DFT results

- Nb2Pd4Pt (space group C2/m): r2SCAN average imaginary part of the interband relative permittivity (800–2500 nm) 35